Calculated properties

Calculations on a neutral Bi-on-U antisite in UBiTe (P4/nmm) (24-atom cell) with PBEsol+SOC yield a density of states N(E) averaged over approximately EF ± 0.4 eV of 1.722 states/eV per atom, a total magnetic moment per cell of 14.91 μB, a largest on-site spin moment of 2.053 μB and a max. abs. orbital moment on a single atom of 3.336 μB.

Calculations on the point defect Bi_{Sn} in a sheet of SnNiTiS₃ (1/6 substitution) with r²SCAN yield a density of states N(E) averaged over approximately EF ± 0.4 eV of 0.353 states/eV per atom.